## gas-phase conversion of PtF6 to PtClF5 via protonolysis by HCl with release of HF
r2SCAN-D4//ωB97X-D3(BJ) results
remark: the same calculation in ωB97M-V missed its lab check on transition metals' reaction enthalpies; strong spin-orbit coupling is left out
reaction enthalpy at 298 K: -68.9 kJ/mol

## the gas-phase protolysis WBr3Cl2 + HCl → WBr2Cl3 + HBr
r2SCAN-D4//ωB97X-D3(BJ) results
remark: the same calculation in ωB97M-V missed its lab check on transition metals' reaction enthalpies; strong spin-orbit coupling is left out
reaction enthalpy at 298 K: 0.9 kJ/mol

## the gas-phase silylation VCl4 + SiH4 → V(SiH3)Cl3 + HCl
PBE0-D3(BJ)//ωB97X-D3(BJ) results
remark: not checked against measurements
reaction enthalpy at 298 K: 101.3 kJ/mol

## ligand redistribution BBr2CH3(g) + Al(CH3)3(g) → BBr(CH3)2(g) + Al(CH3)2Br(g)
ωB97M-V//ωB97X-D3(BJ) results
remark: not checked against measurements
reaction enthalpy at 298 K: -109.3 kJ/mol
Gibbs energy of reaction at 100 °C and 1 bar: -112.2 kJ/mol
Gibbs energy of reaction at 200 °C and 1 bar: -113.1 kJ/mol
Gibbs energy of reaction at 300 °C and 1 bar: -113.9 kJ/mol
Gibbs energy of reaction at 400 °C and 1 bar: -114.8 kJ/mol

## vapor-phase conversion of In(CH3)3 and CF3 into In(CH2)(CH3)2 and CHF3 by an abstraction mechanism
PW6B95-D3(BJ)//ωB97X-D3(BJ) results
reaction enthalpy at 298 K: -17.9 kJ/mol

## gas-phase protolysis TaH2(NH2)Cp2 + NH3 → TaH(NH2)2Cp2 + H2
PW6B95-D3(BJ)//ωB97X-D3(BJ) results
remark: the same calculation in ωB97M-V missed its lab check on transition metals' reaction enthalpies
reaction enthalpy at 298 K: 14.4 kJ/mol

## the gas-phase reaction MoH2Cp2 + Si(OCH3)(OSiH3)3 → MoH(OSi(OSiH3)3)Cp2 + CH4, second reactant: a molecular model of a methoxy group; surface modeled: silica
r2SCAN-D4//ωB97X-D3(BJ) results
remark: not checked against measurements
reaction enthalpy at 298 K: -128.5 kJ/mol

## ligand redistribution AlH2F(g) + BH3(g) → AlH3(g) + BH2F(g)
r2SCAN-D4//ωB97X-D3(BJ) results
remark: not checked against measurements
reaction enthalpy at 298 K: 38.9 kJ/mol

## the gas-phase addition RuOF4 + NH3 → Ru(NH2)(OH)F4
PBE0-D3(BJ)//ωB97X-D3(BJ) results
remark: not checked against measurements; spin-contaminated
reaction enthalpy at 298 K: -39.8 kJ/mol

## addition channel of the gas-phase MoO2Cl2 + H2S reaction leading to MoO(OH)(SH)Cl2
r2SCAN-D4//ωB97X-D3(BJ) results
remark: not checked against measurements
reaction enthalpy at 298 K: 11.4 kJ/mol

## ligand redistribution RuF5(g) + BCl3(g) → RuClF4(g) + BCl2F(g)
PW6B95-D3(BJ)//ωB97X-D3(BJ) results
remark: not checked against measurements
reaction enthalpy at 298 K: -127.8 kJ/mol

## gas-phase reaction HfCp2Cl2 + cyclo[OSiH2OSiH2] → Hf(OSiH2OSiH2(cyclo[CHCHCHCHCH]))CpCl2, second reactant: a molecular model of a siloxane ring of two Si; surface modeled: silica
ωB97M-V//ωB97X-D3(BJ) results
remark: not checked against measurements
reaction enthalpy at 298 K: -69.4 kJ/mol
Gibbs energy of reaction at 100 °C and 1 bar: -15.2 kJ/mol
Gibbs energy of reaction at 200 °C and 1 bar: 1.2 kJ/mol
Gibbs energy of reaction at 300 °C and 1 bar: 17.7 kJ/mol
Gibbs energy of reaction at 400 °C and 1 bar: 34.3 kJ/mol

## ligand redistribution MoI4(g) + BCl3(g) → MoClI3(g) + BCl2I(g)
CCSD(T)//ωB97X-D3(BJ) results
remark: not checked against measurements
reaction enthalpy at 298 K: 40.7 kJ/mol

## gas-phase conversion of RuH2F3 to RuH3F2 via protonolysis by H2 with release of HF
r2SCAN-D4//ωB97X-D3(BJ) results
remark: the same calculation in ωB97M-V missed its lab check on transition metals' reaction enthalpies; a species has a lower, rearranged form; a species is a high-lying doublet, not what would really form
reaction enthalpy at 298 K: -104.1 kJ/mol

## the gas-phase ligand exchange RuF5 + SiH2I2 → RuF4I + SiH2FI
PW6B95-D3(BJ)//ωB97X-D3(BJ) results
remark: not checked against measurements
reaction enthalpy at 298 K: -176.6 kJ/mol

## gas-phase reaction Al(CH3CH(CH3)O)(CH3)2 + CF3 → Al(CH3C(CH3)O)(CH3)2 + CHF3, an abstraction
ωB97M-V//ωB97X-D3(BJ) results
reaction enthalpy at 298 K: -59.5 kJ/mol
Gibbs energy of reaction at 100 °C and 1 bar: -60.0 kJ/mol
Gibbs energy of reaction at 200 °C and 1 bar: -60.2 kJ/mol
Gibbs energy of reaction at 300 °C and 1 bar: -60.5 kJ/mol
Gibbs energy of reaction at 400 °C and 1 bar: -60.8 kJ/mol

## ligand redistribution RuOF4(g) + SiH2I2(g) → RuOF3I(g) + SiH2FI(g)
CCSD(T)//ωB97X-D3(BJ) results
remark: not checked against measurements
reaction enthalpy at 298 K: -145.4 kJ/mol

## abstraction reaction Al(C2H5)3 + F → Al(C2H4)(C2H5)2 + HF in the gas phase
PW6B95-D3(BJ)//ωB97X-D3(BJ) results
reaction enthalpy at 298 K: -210.3 kJ/mol

## gas-phase conversion of SiH2Cl2 to SiHCl2OCH2CH3 via protonolysis by CH3CH2OH with release of H2
PBE0-D3(BJ)//ωB97X-D3(BJ) results
reaction enthalpy at 298 K: -103.2 kJ/mol

## gas-phase reaction of copper N,N'-dimethylacetamidinate, Cu(Me-amd), with atomic hydrogen to form Cu(CH3NC(CH2)NCH3) and H2, Me-amd: N,N'-dimethylacetamidinate
CCSD(T)//ωB97X-D3(BJ) results
remark: the same calculation in ωB97M-V missed its lab check on transition metals' reaction enthalpies
reaction enthalpy at 298 K: -31.9 kJ/mol

## vapor-phase SiHCl insertion into a bond of SiH2I2 producing SiH2ClSiHI2
PBE0-D3(BJ)//ωB97X-D3(BJ) results
reaction enthalpy at 298 K: -211.7 kJ/mol

## the gas-phase oxidative addition Ru(PhEt) + PH3 → RuH(PhEt)(PH2), PhEt: ethylbenzene
PBE0-D3(BJ)//ωB97X-D3(BJ) (ωB97X-V for some structures) results
remark: the same calculation in ωB97M-V missed its lab check on transition metals' reaction enthalpies
reaction enthalpy at 298 K: -224.9 kJ/mol

## gas-phase conversion of Al(OH)2F to Al(OH)3 via protonolysis by H2O with release of HF
ωB97M-V//ωB97X-D3(BJ) results
reaction enthalpy at 298 K: 44.6 kJ/mol
Gibbs energy of reaction at 100 °C and 1 bar: 51.0 kJ/mol
Gibbs energy of reaction at 200 °C and 1 bar: 52.5 kJ/mol
Gibbs energy of reaction at 300 °C and 1 bar: 53.9 kJ/mol
Gibbs energy of reaction at 400 °C and 1 bar: 55.1 kJ/mol

## gas-phase conversion of HfHI3 to HfH2I2 via protonolysis by H2 with release of HI
PBE0-D3(BJ)//ωB97X-D3(BJ) results
remark: the same calculation in ωB97M-V missed its lab check on transition metals' reaction enthalpies
reaction enthalpy at 298 K: 187.9 kJ/mol